DFT results

Compound  System  Theory  Remark  Solute binding energy relative to a substitutional site in bulk Cu, negative if bound [eV]
Ga at the Σ13 (320)[001] symmetric tilt grain boundary in fcc Cu  substituting for Cu 1.7 Å from the boundary plane, one solute atom per 0.69 nm²  r²SCAN  this method missed its lab check  -0.11